DFT results

| Crystal | System | Theory | Remark | Lower limit of log10 of the uptake rate on Mo(110) over that on H-terminated SiC (400 °C) | Lower limit of log10 of the uptake rate on Mo(110) over that on H-terminated SiC (550 °C) | Upper limit of log10 of the uptake rate on Mo(110) over that on H-terminated SiC (400 °C) | Upper limit of log10 of the uptake rate on Mo(110) over that on H-terminated SiC (550 °C) |
|---|---|---|---|---|---|---|---|
| bare Mo(110) versus 4H-SiC(0001), with one H on each top Si atom | initial uptake of MoO2Cl2 after the inhibitor (dimethylamino)trimethylsilane (100 Pa; a layer with a one-molecule gap in each cell wherever it stays), at 10 Pa precursor | transition-state theory on rev-vdW-DF2//r2SCAN+rVV10 (no better than guessing on published processes) | this method missed its lab check on sticking probabilities; first steps on ideal surfaces, not a film's selectivity; the limits are for a further step that takes 1 s or no time; this approach missed its lab check on selectivity; uptake on Mo(110) may be too high | 11.6 | 10.3 | 13.5 | 14.1 |